{"compound": "silicon(IV) selenide", "space_group": "#205", "method": "PET-OMat-S (machine-learned potential)", "remark": "doubtful: it includes the strain energy of another functional's geometry", "energy relative to the I-42d structure [meV/atom]": 445.0}
{"compound": "silver thioaluminate", "space_group": "#166", "method": "MS2", "remark": "doubtful: it includes the strain energy of another functional's geometry", "energy relative to the I-42d structure [meV/atom]": 22.95}
{"compound": "GeS2", "space_group": "Pa-3", "method": "MACE-MPA-0 (machine-learned potential)", "remark": "doubtful: it includes the strain energy of another functional's geometry", "energy relative to the I-42d structure [meV/atom]": 429.6}
{"compound": "AISe", "space_group": "#160", "method": "PBEsol+D3", "remark": "doubtful: it includes the strain energy of another functional's geometry", "energy relative to the I-42d structure [meV/atom]": 74.62}
{"compound": "CdI2-type silicon(IV) sulfide", "method": "PET-OMat-S+D3(BJ) (machine-learned potential)", "energy relative to the I-42d structure [meV/atom]": 31.20}